DFT results

Within B3LYP-D4/C-PCM with no outer waters, [Zr(NO$_{3}$)(OH)(H$_{2}$O)$_{5}$]²⁺(aq) (dodecahedral, singlet, ligand bound by 2 O; ligand, in any protonation state: nitrate) is found to have a shortest Zr–O bond distance to the ligand of 2.278 Å, a longest bond length from Zr to the ligand's O of 2.374 Å, a Zr–O(hydroxo) bond length of 1.962 Å, a shortest zirconium–water bond length of 2.223 Å and a longest Zr–O(aqua) distance of 2.338 Å. [Zr(H$_{3}$SiO$_{4}$)$_{2}$(OH)$_{2}$(H$_{2}$O)$_{3}$] in water (pentagonal bipyramidal, singlet, ligand bound by 2 O, protonated at O ×6; ligand, in any protonation state: silicate) was studied in B3LYP-D4/C-PCM with no outer waters, where its shortest Zr–O bond distance to the ligand equals 2.074 Å, its longest bond length from Zr to the ligand's O equals 2.079 Å, its minimum Zr–OH bond distance equals 2.006 Å, its length of the longest zirconium–hydroxide bond equals 2.083 Å, its shortest zirconium–water bond length equals 2.383 Å and its longest Zr–O(aqua) distance equals 2.403 Å.